First-principles data

With TASK, we obtain for a stack of pseudomorphic Si0.5Ge0.5 on Si(001) (interface (2)) (remark: not checked against measurements) a conduction band offset (CBM of Si less that of Si0.5Ge0.5) of -0.20 eV.
With rev-vdW-DF2, we obtain for 1L-MoS2 on polar 1L α-In2Se3 (√7×√7 on 2×2 cells, rotated by 19°, the polar layer strained to fit, the polar layer's dipole towards MoS2, which lies on its fourfold side) (remark: not checked against measurements) an E_CBM(MoS2) − E_CBM(polar layer) of 0.382 eV and a MoS2 CBM referenced to the vacuum level on the polar-layer side of -5.459 eV.
With r²SCAN, we obtain for pseudomorphically strained Al0.25Ga0.75N layer on GaN(0001) (interface #2, Al0.25Ga0.75N in contact with the (000-1) N face of GaN) (remark: the alloy is an ordered stand-in; not checked against measurements) a conduction band offset (CBM of Al0.25Ga0.75N less that of GaN) of 0.32 eV.
With rev-vdW-DF2, we obtain for single-layer InSe stacked on polar single-layer Al2Te3 with the α-In2Se3 structure ((1×1) on (1×1), polar sheet strained to be commensurate, its out-of-plane polarisation away from the InSe stacked on its six-fold coordinated side) (remark: not checked against measurements) an E_CBM(InSe) − E_CBM(polar layer) of 0.200 eV and an InSe CBM referenced to the vacuum level on the polar-layer side of -3.308 eV.
Calculations on a GaSe-type AlS monolayer on a polar α-In2Se3 monolayer (2×2 on √3×√3 cells, rotated by 30°, the polar layer strained to fit, the polar layer's dipole towards GaSe-type AlS, which lies on its fourfold side) with rev-vdW-DF2 with spin-orbit coupling (remark: not checked against measurements) yield a conduction band offset (GaSe-type AlS's edge minus the polar layer's) of 0.294 eV and a conduction band edge of GaSe-type AlS relative to the vacuum below the polar layer of -5.498 eV.
Calculations on 1L-SnSe2 on polar 1L-CuInP2Se6 (polar layer strained into a √3×√3 on 1×1 coincidence cell at 30° rotation, with both its copper side and its dipole facing SnSe2) with rev-vdW-DF2 (remark: not checked against measurements) yield an E_CBM(SnSe2) − E_CBM(polar layer) of -0.066 eV and a SnSe2 CBM referenced to the vacuum level on the polar-layer side of -5.492 eV.